Simulation summary

We ran r²SCAN on W2Fe21C6 (space group Fm-3m) and found that its maximum on-site magnetic moment is 2.91 μB, its saturation magnetization is 1.73 T, its magnitude of the spin polarization at the Fermi level is 70 % and its energetic preference for ferromagnetism over the lowest-lying alternative ordering is 39 meV per magnetic atom.
We ran r2SCAN+U on PbCu6O2(SeO3)2Cl5 (space group C2/m) and found that its maximum on-site magnetic moment is 0.69 μB, its saturation magnetization is 0.00 T and its energetic preference for ferromagnetism over the lowest-lying alternative ordering is -16 meV per magnetic atom.
When iron tetrapolyvanadate (Fe2V4O13) (space group P21/c) is calculated with r2SCAN+U, the maximum on-site magnetic moment is 4.00 μB, the saturation magnetization is 0.00 T and the energetic preference for ferromagnetism over the lowest-lying alternative ordering is -6 meV per magnetic atom.
We ran r²SCAN on Ba2YbSbO6 (space group Fm-3m) (remark: the magnetic order is undecided) and found that its maximum on-site magnetic moment is 0.94 μB, its saturation magnetization is 0.00 T and its energetic preference for ferromagnetism over the lowest-lying alternative ordering is -1 meV per magnetic atom.